Simulation summary

r²SCAN predicts that Ga2Al6P6BiSb (space group No. 8) (external pressure of 0.5 GPa) has a volume of 23 Å³/atom.